DFT results

r²SCAN+rVV10 predicts that PdTeBr2 in P-1 has a computed band gap of the monolayer of 1.23 eV, a computed lowest single-layer direct bandgap of 1.25 eV and a computed monolayer bandgap with SOC of 1.21 eV.
DFT-HSE06 predicts that Ca2SI2 in #166 has a computed band gap of the monolayer of 3.76 eV.
DFT-HSE06 gives VTe2 in #194 a computed band gap of the monolayer of 0.61 eV.
r²SCAN+rVV10 predicts that ZrSnBr6 in C2/m has a computed band gap of the monolayer of 2.06 eV and a computed monolayer bandgap with SOC of 2.03 eV.
r²SCAN+rVV10 gives As2Te3O11 in #2 a computed band gap of the monolayer of 4.21 eV, a computed lowest single-layer direct bandgap of 4.29 eV and a computed monolayer bandgap with SOC of 4.17 eV.
DFT-HSE06 gives NiS2 in #166 a computed band gap of the monolayer of 1.05 eV.
DFT-HSE06 gives BiInSeS2 in #11 a computed band gap of the monolayer of 2.28 eV.
DFT-HSE06 gives Al2Te3 in #14 a computed band gap of the monolayer of 2.53 eV.
DFT-HSE06 gives PbVO3Cl in #62 a computed band gap of the monolayer of 3.50 eV.
DFT-HSE06 gives Tl2SeO3 in C2/m a computed band gap of the monolayer of 4.30 eV.
DFT-HSE06 predicts that K2Pb3(CO3)3F2 in #194 has a computed band gap of the monolayer of 4.55 eV.
r²SCAN+rVV10 predicts that Na2HfI6 in #148 has a computed band gap of the monolayer of 2.78 eV, a computed lowest single-layer direct bandgap of 2.84 eV and a computed monolayer bandgap with SOC of 2.40 eV.
DFT-HSE06 gives Bi2O2BrCl in P4mm a computed band gap of the monolayer of 3.52 eV.
DFT-HSE06 predicts that Lu2S2BrCl in #25 has a computed band gap of the monolayer of 3.99 eV.
r²SCAN+rVV10 predicts that Si2Se in #63 has a computed band gap of the monolayer of 0.25 eV.
r²SCAN+rVV10 predicts that TaVS4 in #10 has a computed band gap of the monolayer of 0.00 eV.
DFT-HSE06 gives Sn3TeSe8 in R-3m a computed band gap of the monolayer of 0.88 eV.
DFT-HSE06 gives ZnBrCl in Pmm2 a computed band gap of the monolayer of 4.79 eV.
DFT-HSE06 gives LaOI in #129 a computed band gap of the monolayer of 4.81 eV.
DFT-HSE06 predicts that Fe7Sb10O18Cl8 in #2 has a computed band gap of the monolayer of 2.43 eV.
r²SCAN+rVV10 predicts that NaOH in #63 has a computed band gap of the monolayer of 3.43 eV.
DFT-HSE06 predicts that As2Te2S in #166 has a computed band gap of the monolayer of 1.38 eV.
DFT-HSE06 predicts that PbTiO3 in C2/m has a computed band gap of the monolayer of 4.18 eV.
DFT-HSE06 gives V2O5 in #11 a computed band gap of the monolayer of 3.02 eV.